First-principles data

Calculations on Mg3Y4Co2 (P2/m) with PBEsol+DMFT yield a maximum long-time d-shell magnetic moment in the paramagnetic phase of 0.212 μ_B, an instantaneous d-shell moment (maximum over sites) of 1.409 μ_B and a mass enhancement factor of 1.147.